{"formula": "α-cristobalite SiO2(101) slab bearing 4.9 single silanols (≡Si-OH) per square nanometer of surface", "case": "band of the symmetric C-H stretch of CH2 bonded to two C (2 modes per cell) at the reacting site after the step O-H* + SiMe3(NC4H8) → O-SiMe2(NC4H8)* + CH4, cell area 1.6 nm²", "xc": "r2SCAN+rVV10", "remark": "not checked against measurements; the product may have lower forms", "IR intensity per cell with the field normal to the surface [km/mol]": 6.4}